First-principles data

PBE+U run on CaFe2GeO6 (C2) finished: a-axis lattice constant = 10.26 Å, unit cell dimension b = 8.956 Å, length of lattice vector c = 5.544 Å, interaxial angle β in the conventional cell = 104.0 deg
PW91 run on Ti2CoAuP2 (Pmn21) (remark: doubtful: it includes the strain energy of another functional's geometry) finished: formation energy per atom = -0.68 eV per atom
DFT (r2SCAN) run on Ta2Ga3 (P4/m) finished: formation energy per atom = -0.18 eV per atom
DFT (PBE) run on CaZrSi2 (Amm2), +2% biaxial strain in the (001) plane (remark: doubtful: it includes the strain energy of another functional's geometry) finished: E(ε) − E(0) = -0.281 meV per atom
hybrid DFT (HSE06) run on H4FePtO4 (P2/m), on the lattice of H4FeNiO4 finished: maximum local spin moment = 3.469 μB
DFT (PBEsol) run on NaTaN2 (R-3m) finished: atomic volume = 11.8 Å³/atom
PET-OMAD-S (machine-learned potential) run on Al4Sb3As (Amm2), -0.8% biaxial strain in the (001) plane finished: atomic volume = 27.3 Å³/atom
LDA+U run on Na2FeO3 (Cmc21), +0.5% biaxial strain in the (001) plane finished: atomic volume = 13.4 Å³/atom
CHGNet 0.3.0 (machine-learned potential) run on SnWO5 (Pmm2) (remark: doubtful) finished: G_H = 75.07 GPa, Hill-averaged Young's modulus = 193.8 GPa, ν_H = 0.290, aggregate compressional wave velocity V_P = 6.070 km s⁻¹, transverse elastic wave velocity in the polycrystal = 3.299 km s⁻¹, elastic Debye temperature θ_D = 464.1 K
DFT (PBEsol) run on Ge3Si3N8 (Pm) finished: m_e* = 0.37 m_0
GFN1-xTB (tight binding) run on Pb6CdZnSe8 (P2/m) finished: incompressibility = 72 GPa
LDA (VWN) run on PbSnO2 (P4mm) finished: m_e* = 0.27 m_0
HSE06@PBE run on Ga4Se3S (P3m1), P3m1 order with 0% unlike pairs finished: computed band gap = 1.70 eV
rSCAN run on Ca2ScNbO6 (P4/mmm) (remark: doubtful: it includes the strain energy of another functional's geometry) finished: formation energy per atom = -3.22 eV per atom
SCAN run on CaZn2 (Imma) finished: computed band gap = 0.00 eV
PET-OMat-S (machine-learned potential) run on FePdB2 (Imma) (remark: without LO-TO splitting) finished: maximum zone-center phonon frequency (no LO-TO splitting) = 730 cm⁻¹